| formula | symmetry | system | method | remark | result |
|---|---|---|---|---|---|
| wurtzite AlN | P63mc | C on N's site next to O on N's site, charge -1, spin 1/2, about Cs symmetry, nucleus: Al with 4 N at 1.87 to 1.90 Å, 3.13 Å from the atom with the most spin, mean of 2 alike | HSE | this charge is never the stable one; the isotropic part lacks core polarization | isotropic component of the aluminum-27 hyperfine interaction 28.8 MHz; axial part b of the aluminum-27 hyperfine interaction (A∥ = A_iso + 2b) 1.23 MHz |
| amorphous phase of In-Ga-Zn-O with 3:1:2 cation stoichiometry | - | H atom (neighbours Zn at 1.70 Å (which has 3 O), In at 1.91 Å (5 O), In at 2.18 Å (5 O); nearest O at 2.41 and 2.47 Å) at interstitial H (charge -1; as H on metal; nearest metals Zn at 1.7 Å, In at 1.9 Å, In at 2.2 Å, In at 2.8 Å and In at 3.2 Å) | LAK on r2SCAN geometries | such values missed their lab check, which had only other elements; a learned potential made the glass; usually not the lowest form at this charge | C_Q (e²qQ/h) of ²H -0.039 MHz; asymmetry η_Q of the quadrupole coupling tensor 0.81 |
| O_i near the a-Al2O3/a-In3GaZn2O8 interface | - | 7.3 Å into the amorphous In3GaZn2O8 from interface 2, bonded to 1 In + 1 O + 1 Zn at charge +2, bonded to 2 In + 2 Zn at charge -2 | r²SCAN | one site in one model; the glass itself may hold the carrier; the same calculation in HSE06 missed its lab check | 0/-2 trap level above the valence band edge of amorphous In3GaZn2O8 0.75 eV |
| Mo (bcc) sigma-5 (210)[001] symmetric tilt boundary containing Sc | - | one solute atom per 0.89 nm² | r²SCAN | not checked against measurements | ΔE_seg,FS from substitutional bulk Mo, solute in as-cleaved position, negative if bound -1.19 eV |
| amorphous In-Ga oxide (In:Ga = 1:2) | - | O atom (neighbours Ga at 1.84 Å (which has 4 O), Ga at 2.17 Å (5 O), In at 2.19 Å (7 O), In at 2.34 Å (5 O)), defect-free, quenched sample 4, rearranged to a lower form, 1 eV broadening, energy scale calibrated to ZnO's measured peak | r2SCAN with a full core hole | such values missed their lab check; a learned potential made the glass | E_onset (O K-edge, σ = 0.25 Mb) 532.22 eV; centroid energy of the O K-edge absorption spectrum between 528 and 548 eV 538.41 eV; position of the 1st of 2 absorption peaks at the O K edge 534.0 eV; O K-edge XAS peak position (peak 2 of 2) 538.2 eV |
| TiN(111) terminated by a full O layer in the next N positions, with H bound to one O in three | - | band of the Mo-Cl stretch of Cl bonded to Mo (mixed with the motion of the slab's own bonds; one mode per cell) at the reacting site after the step O-H* + MoO2Cl2 → O-MoO2Cl* + HCl, 0.9 nm² cell | GGA-PBEsol | such values missed their lab check in r2SCAN+rVV10; an idealized termination; the product may have lower forms | harmonic normal-mode frequency 435 1/cm |
| sapphire (Al2O3) | - | complex formed by a substitutional zirconium impurity at the aluminum site and interstitial hydrogen, charge -1, spin 1/2, about C1 symmetry, nucleus: O with 4 Al at 1.85 to 1.99 Å, 3.21 Å from the atom with the most spin | DD-PBE0 on HSE06 geometries | - | Fermi contact hyperfine coupling a_iso of ¹⁷O -6.68 MHz; uniaxial hyperfine constant b of the oxygen-17 nucleus (A∥ = a + 2b) -0.94 MHz; ¹⁷O C_Q 2.35 MHz; net spin within the atom's Voronoi cell 0.013 electrons |
| Zn0.67Mg0.33O (wurtzite), Al content 8.33% of cation sites, compensating cation vacancies 4.17% of cation sites | - | stress-free, one quasi-random Zn26Mg16Al4O48 cell, uniform polarization reversal through the layered hexagonal structure | HSE06 on r2SCAN+rVV10 geometries | - | computed bandgap energy (at the transition state) 3.16 eV |
| antipolar orthorhombic (Pbca) ZrO2 with Y on 12.5% of the cation sites and compensating vacancies on 3.12% of the O sites | - | clamped to the polar phase's (111) plane at +2% biaxial strain, in its own lowest orientation, one quasi-random Zr28Y4O62 cell | GGA-PBEsol | not checked against measurements | shortest lattice parameter of the pseudocubic cell 5.118 Å; middle pseudocubic lattice parameter 5.173 Å; longest edge of the pseudocubic cell 5.278 Å |
| formation of neutral [Mg(C5H7O2)(OH)(H2O)3] and H⁺ from the [Mg(C5H7O2)(H2O)4]⁺ cation in water | - | ligand, in any protonation state: acetylacetonate | r2SCAN-D4/SMD//B3LYP-D4 with no outer waters and a literature proton hydration energy | the same calculation in ωB97M-V/SMD missed its lab check; the method's mean absolute error on like measurements is 4.0 log units | pKa value at 25 °C 14.1 |
| an O vacancy with 2 N in place of 2 O beside it near the interface of orthorhombic HfO2(100) on amorphous SiO2 | - | 0.7 Å into the orthorhombic HfO2 from interface 1 | HSE | one site in one model; involves a charge at which two N have bonded as N2 or its anion; the defect moves or rebonds away from this site | total spin magnetisation in charge state +3 1 Bohr magnetons; largest local magnetic moment by Hirshfeld analysis, on N, charge state +3 0.40 Bohr magnetons |
| the reactant complex of the gas-phase reaction Ru(C2H5)Cp(CO)2 + Si(NH2)(OSiH3)3 → Ru(NHSi(OSiH3)3)Cp(CO)2 + C2H6 | - | singlet; second reactant: a molecular model of an amino group on oxide; surface modeled: silicon oxynitride | ωB97X-D3(BJ) | - | distance between the H and C atoms that become bonded in the reaction 3.39 Å; MBO of the H–C bond that forms in the reaction 0.00 |
| Ru | P63/mmc, #194 | ordered S-for-Ru substitution (1 per 16 Ru sites), neutral Ru15S cell of symmetry Pm, in tension along [0001], other stresses relaxed | r²SCAN | not checked against measurements; the cell distorts with no load, and only one orientation of that was followed; earlier instabilities weren't tested; the pure host has one before its peak | theoretical tensile strength, taken at the first true-stress peak 29.3 GPa; engineering strain at the peak of the tensile stress–strain curve 9.4 %; Δσ_ideal/σ_ideal(pure host) -35.6 % |
| amorphous phase of In-Ga-Zn-O with 1:3:2 cation stoichiometry | - | In atom (bonded to 6 O; 2.83 Å from the defect) at interstitial H (charge +1; as a hydroxyl; nearest metals Ga at 2.3 Å, Zn at 2.4 Å, Zn at 2.4 Å, Ga at 2.7 Å and Zn at 2.7 Å) | HSE06 on r2SCAN geometries | such values missed their lab check, which had only other elements; a learned potential made the glass | ¹¹⁵In nuclear quadrupole coupling constant (C_Q) -279 MHz |
| the reaction Ir(acac)3* → Ir(CH3C(O)CC(CH3)O)(acac)2* + H* on Ir(111) precovered with 11.2 Al per nm² | - | 1.61 nm² cell, acac: acetylacetonate | r2SCAN+rVV10//rev-vdW-DF2 | the same calculation in rev-vdW-DF2 missed its lab check on clean surfaces' barriers; the surface itself rearranges; the layer rearranges into a higher form than its reference, and a lower one may exist; the search may have missed a lower arrangement of the layer | forward barrier E_a,fwd, referenced to the adsorbed reactant 1.41 eV |
| A-La2O3 | - | complex formed by a substitutional silicon impurity at the lanthanum site and a vacancy on the lanthanum sublattice, charge -1, spin 1/2, about C1 symmetry, nucleus: Si with 4 O at 1.63 to 1.68 Å and 1 La at 3.25 Å, part of the defect, 3.85 Å from the atom with the most spin | r2SCAN on HSE06 geometries | this charge is never the stable one | net spin within the atom's Voronoi cell 0.000 electrons |